Computed values

[DFT-LDA] Ga4TeSeS2, freestanding sheet (remark: doubtful): VBM depth below vacuum = 5.78 eV
[HSE06 hybrid DFT] SrZn11 [I41/amd, no. 141], substitutional gallium on the zinc site (Ga_Zn) (site 3 of 3), 1 of 22 replaced: electronic DOS in a window of about ±0.4 eV centered on the Fermi energy = 0.189 states/eV per atom
[r2SCAN-L] Ta4CoSi [P4/mcc, no. 124], neutral helium interstitial defect (He_i), calculated in a cell of 24 atoms: electronic DOS in a window of about ±0.4 eV centered on the Fermi energy = 0.694 states/eV per atom
[HSE06 hybrid DFT] W5MoAlNi [Pmm2, no. 25]: aggregate compressional wave velocity V_P = 5.628 km s⁻¹, S-wave velocity of the polycrystalline material = 3.139 km s⁻¹, θ_D from elastic constants = 423.5 K
[r2SCAN meta-GGA] Cu2Al [I41/amd, no. 141], (001) slab, 5.6 Å thick film: mean nearest-neighbour distance = 2.526 Å, slab thickness between the outermost nuclei = 3.555 Å, shortest interatomic distance d_min = 2.515 Å
[HISS] CsRbPdSe2 [Imm2, no. 44], (100) slab, 15.3 Å thick film (remark: doubtful: it includes the strain energy of another functional's geometry): surface formation energy = 0.63 J/m²
[r2SCAN+D3(BJ)] WMo2ReSe8 [Pm], sheet, 3 layers: work function = 3.92 eV
[HSE06 hybrid DFT] K2NaInBr4 [P2/m], Tl substituting for In, 1 in 4: substitution energy = -0.48 eV